Calculated properties

## Nb1 O8 Ru2 Ta1 (space group Immm)
DFT-PBEsol results
ΔEf: -1.95 eV per atom

## CuPt-ordered InAlP2 (space group R3m), (11-20) surface plane, film thickness 10.1 Å
DFT-PBEsol results
VBM depth below vacuum: 5.48 eV

## As1 Ga3 Sb2 (space group I-4m2), (100) surface plane, film thickness 4.2 Å
PBEsol+D3(BJ) results
EA: 3.87 eV

## Br1 Ge2 P1 (space group Pmn2_1), sheet, layer count 2
HSE06@PBE results
EA: 4.10 eV

## Al2 In1 P3 (space group Imm2)
DFT-PBE results
ΔEf: -0.49 eV per atom

## B1 N2 Sc1 (space group C2/m)
MACE-MPA-0 (machine-learned potential) results
atomic volume: 9.7 Å³/atom

## Cu1 O2 Zn1 (space group P3m1), neutral zinc on the copper site (ZnCu) (site 3 of 3), periodic cell with 48 atoms
DFT (r2SCAN) results
N(E) within ~0.4 eV of EF: 0.661 states/eV per atom

## Ge1 O8 Sn3 (space group Immm), neutral tin vacancy (VSn) (site 2 of 2), supercell size: 24 atoms, reference: pure elements
LAK results
remark: doubtful: it includes the strain energy of another functional's geometry
ΔEf: 12.42 eV

## AlN (aluminium nitride) (space group F-43m)
PBEsol+D3(BJ) results
⟨ε∞⟩: 4.671
experiment: electronic permittivity = 4.2 (zinc blende)

## AuInSn2, (110) film, about 7 Å thick (on the ordered crystal's own axes)
DFT-PBEsol results
cell parameter a: 4.806 angstrom
unit-cell edge length b: 8.134 angstrom
average distance from each atom to its closest neighbor: 2.991 angstrom
thickness d from the bottommost to the topmost atom: 5.046 angstrom

## rutile (titanium(IV) oxide), (101) surface plane, film thickness 5.0 Å
Buckingham (force field) results
E_surf: 1.81 J/m2
experiment: TiO2 (rutile, P42/mnm): mean surface energy = 2.2 J/m² (calorimetry)

## Ge2 Mg4 N8 Si1 Sn1 (space group P1)
optB88-vdW results
energy of mixing ΔE_mix (reference states: Mg2GeSiN4 and Mg2GeSnN4, both in space group Pc): 0.789 meV/atom

## CsCl-type ruthenium monoaluminide, iron atom occupying a ruthenium lattice site (FeRu), on 1 of 16 sublattice sites
SevenNet-l3i5 (machine-learned potential) results
substitution energy: 0.80 eV

## Al1 Mg1 O4 Sc1 (space group R3m), tin atom occupying an aluminum lattice site (SnAl), 1 in every 4, with +0.5% equibiaxial strain parallel to (0001) in the ordered crystal's frame
DFT-PBEsol results
remark: doubtful
cell spin magnetic moment: 0.122 Bohr magnetons
largest local magnetic moment (spin contribution): 0.026 Bohr magnetons

## 1T-TaS2 (space group P-3m1), sheet, 3 layers
rVV10 results
N(E) within ~0.2 eV of EF: 0.554 states/eV per atom

## ZnMn2Se4 (space group I41/amd), neutral Mn-on-Zn antisite, 28-atom cell, from the pure elements
DFT (LDA) results
remark: doubtful: it includes the strain energy of another functional's geometry
ΔEf: 1.07 eV